First-principles data

- In3PAsSb (space group P3m1), (11-20) surface, 6.5 Å film: PBE (remark: doubtful: it includes the strain energy of another functional's geometry) surface energy 0.41 J/m2
- (0001)-oriented hcp Cd surface (space group P6₃/mmc), slab thickness = 13.2 Å: LDA (remark: doubtful: the k-mesh, or the interpolation on it, may be too coarse) work function 4.07 eV; vs experiment: Cd (P63/mmc): work function = 4.11 eV (photoelectric)
- calcite-type CdCO₃, B_C, x_B = 25%: PBEsol (remark: doubtful) net spin moment of the cell 0.437 μB, largest spin moment on one atom 0.140 μB
- (010)-oriented Ge₂Sc₂SeTe₄ surface (space group Cm), slab thickness = 11.5 Å: r2SCAN surface energy 0.17 J/m2
- ordered Al₀.₅Ga₀.₅As (space group P4/mmm): LDA bulk modulus 92 GPa
- PdAu4 (space group C2/m), (001) surface, 18.0 Å film: LDA work function 5.44 eV
- CdZn₂O₃ (space group C2): MACE-MPA-0 (machine-learned potential) volume 13.8 Å³/atom
- (11-20)-oriented 2H-SiC surface, 7.7 Å slab, dangling bonds saturated with H: PBE0@PBE electron affinity 1.40 eV